Calculated properties

formula, symmetry, case, method, remark, result
ordered Hf0.5Zr0.5O2, Pc, "Cr_i migration, an ordered alloy, path: the lowest for long-range travel along one line, charge 0", PBEsol, a change of spin could lower the barrier; a rival form or path lies close; the supercell may bias an open shell's anisotropy; not checked against measurements, "lowest principal value of the elastic dipole difference, saddle point minus orientation-averaged ground state (positive = expansive) -2.9 eV; middle eigenvalue of ΔP = P_saddle − ⟨P_ground state⟩, with ⟨ ⟩ the average over orientations (positive for lattice expansion) 4.8 eV; highest principal value of the activation elastic dipole tensor (saddle point minus orientation-averaged ground state, positive for expansion) 14.6 eV"
interstitial O in the subsurface of Si-terminated IrSi(011), -, "axes b < a < c, the most weakly bound atom of an adsorbed layer of 5.1 O atoms/nm² (4 per cell), with the others left on the surface, most stable site up to 2.15 Å deep", rev-vdW-DF2, "the layer reconstructs the surface, and other reconstructions may be lower; a whole plane shifted sideways, so it may depend on the slab's size; metastable, as a structure with another adatom moved lies lower", maximum host displacement Δr_max due to all O atoms in the cell 1.58 angstrom; host-lattice strain energy per cell due to all O atoms 3.42 eV